First-principles data

compound; symmetry; functional; remark; bulk modulus [GPa]
WSnS2Te2; Imm2; SevenNet-l3i5 (machine-learned potential); doubtful: it relaxed to a cell whose proportions differ from the given one's by over 8%; 12